crystal	space group	case	theory	remark	result
CaPd2Ag4	I4/mmm	-	SOGGA	-	V/N 17.7 Å3/atom
RuGe	R-3m	-	hybrid DFT (HSE06)	doubtful: it includes the strain energy of another functional's geometry	formation energy from the elements 0.16 eV per atom
nickel stannate	R-3, No. 148	-2.25% axial strain along [11-20] at fixed cross-section	DFT (PBEsol)	without LO-TO splitting	maximum zone-center phonon frequency (no LO-TO splitting) 609 cm^-1
I5LiSn2	C2, No. 5	-	DD-r2SCANH+SOC	-	computed min. direct gap 1.796 eV
C3Ge2Si3Sn4	Cm, No. 8	-	DFT (PBEsol)	-	density of electronic states g(E) within roughly 0.4 eV on either side of the Fermi level 0.217 states/eV per atom; polycrystalline shear modulus in the Voigt-Reuss-Hill approximation 42.26 GPa; E_Hill 109.0 GPa; highest Gamma-point phonon wavenumber of the calculated cell 596.4 cm^-1; ΔH_mix relative to Ge2SiC (P3m1) and Sn2SiC (P3m1) 7.361 meV/atom; isotropic Poisson ratio (VRH) 0.289
ScPt2Al3	P6/mmm	on the lattice of YPt2Al3	hybrid DFT (HSE06)	-	computed Eg 0.00 eV
Cl4In2Zn	C2/m, No. 12	-	rVV10	-	minimum optical phonon frequency ω_min at the Γ point (imaginary modes negative) 33.04 cm^-1
AlC2Nb2	Immm, No. 71	constrained to the ZrNb2C2 lattice	DFT (r2SCAN)	without LO-TO splitting	maximum zone-center phonon frequency (no LO-TO splitting) 552 cm^-1